With HSE06, we obtain for HfS2 (P-3m1, No. 164) (at the lattice parameters of HfSe2) a calculated smallest direct gap of 2.866 eV.
Calculations on W2SSe3 (P3m1, No. 156) ((0001)-plane biaxial strain: -3.6%, cell clamped out of plane) with HSE06@PBE yield a calculated smallest direct gap of 2.096 eV.
Calculations on Cd2TeS (P-4m2, No. 115) with PBE yield a calculated smallest direct gap of 0.451 eV.
In the lab, unstrained SrTiO3 (cubic perovskite, Pm-3m) shows a smallest direct gap of 3.75 eV (Γ-Γ). Calculations on SrTiO3 (Imma, No. 74) ((001) biaxial strain, ε = -0.8%) with PBE yield a calculated smallest direct gap of 1.915 eV.
With GW (G₀W₀@PBE), we obtain for Mg2STe (P4/mmm, No. 123) a calculated smallest direct gap of 2.246 eV.
Calculations on In8SeSTe6 (Cmm2, No. 35) with HSE06 yield a calculated smallest direct gap of 0.428 eV.
With PBE, we obtain for Na6Cl5Br (Cmmm, No. 65) ((010) biaxial strain, ε = -1%) a calculated smallest direct gap of 4.852 eV.
Calculations on cubic perovskite PbTiO3 (Pmmm prior to relaxation) with HSE06 yield a calculated smallest direct gap of 2.666 eV.
Calculations on an atomically thin sheet of P with WC yield a calculated smallest direct gap of 0.712 eV.
As measured, unstrained TiO2 (anatase, I41/amd) has a smallest direct gap of 3.5 eV. Calculations on TiO2 (P2_1/c, No. 14) (at the lattice parameters of ZrO2) with r²SCAN yield a calculated smallest direct gap of 2.950 eV.
With HSE06@PBE, we obtain for Ba3SrHf2O8 (Amm2, No. 38) a calculated smallest direct gap of 5.300 eV.
Calculations on GaSc3N4 (P-43m, No. 215) with AM05 yield a calculated smallest direct gap of 1.987 eV.
With HSE06@PBE, we obtain for an atomically thin sheet of ZrPI a calculated smallest direct gap of 2.857 eV.
In experiments on unstrained LiTaO3 (R3c), the smallest direct gap is 4.9 eV (298 K). Calculations on ferroelectric LiTaO3 (R3c) (+2.4% biaxial strain in the (0001) plane) with PBEsol0 yield a calculated smallest direct gap of 5.975 eV.
With PBE, we obtain for NaAg4Br5 (C2/m, No. 12) ((001) biaxial strain, ε = +0.8%) a calculated smallest direct gap of 1.271 eV.
With PBE0@PBE, we obtain for NaTlO (P6_3mc, No. 186) ((0001) biaxial strain, ε = -0.5%) a calculated smallest direct gap of 3.358 eV.
Calculations on MgCdGa2Al2O8 (Imm2, No. 44) (-2% axial strain in the [100] direction) with HSE06@PBE yield a calculated smallest direct gap of 4.445 eV.
Calculations on Pb2HfTiO6 (P4/mmm, No. 123) (at 6 GPa) with mBJ yield a calculated smallest direct gap of 2.278 eV.
With LDA, we obtain for Sc2GaN3 (C2/m, No. 12) a calculated smallest direct gap of 0.983 eV.
Calculations on a sheet of Ti2S3Se with LDA yield a calculated smallest direct gap of 0.344 eV.
Calculations on Cd2HgSSe2 (I-4m2, No. 119) with PBE0 yield a calculated smallest direct gap of 1.576 eV.
Calculations on Cd3ZnS4 (Pm, No. 6) ((001) biaxial strain, ε = -0.5%) with HSE06@PBE yield a calculated smallest direct gap of 2.189 eV.
Calculations on Ba2SrO3 (P-3m1) with TPSS yield a calculated smallest direct gap of 2.622 eV.
Calculations on LaCu2InO4 (C2/m, No. 12) ((001) biaxial strain, ε = +2%) with PBE yield a calculated smallest direct gap of 0.981 eV.